mBEEF gives monoclinic Ca<sub>2</sub>FeRu<sub>3</sub>Si<sub>2</sub>P<sub>2</sub> (#5) (remark: doubtful: it includes the strain energy of another functional's geometry) an excess enthalpy over a mechanical mixture of I4mm CaFe<sub>2</sub>SiP and I4mm CaRu<sub>2</sub>SiP of 13.75 meV per atom.